DFT results

Cu2 S4 Ti1 Zn1 (Pmn2$_1$)
functional: WC
remark: doubtful: it includes the strain energy of another functional's geometry
enthalpy of formation: -0.77 eV atom⁻¹

Ga1 Mg2 Pt1 Sr1 (I4mm), (100) facet, 8.7 Å thin film
functional: r2SCAN
workfunction: 3.39 eV

WSn3S4Se4 (R3m), neutral S vacancy (next to 3 Sn), 48-atom cell
functional: HSE06
electronic density of states near the Fermi level (within about 0.4 eV): 0.181 states/eV per atom

LiVSe2 (R3m)
functional: PET-OMAD-S+D3(BJ) (machine-learned potential)
G$_{VRH}$: 50.42 GPa
Young's modulus E in the Hill approximation: 124.8 GPa
elastic stiffness constant C$_{11}$: 164.1 GPa
elastic stiffness constant C$_{12}$: 50.72 GPa
elastic stiffness constant C$_{13}$: 43.80 GPa
elastic stiffness constant C$_{33}$: 117.8 GPa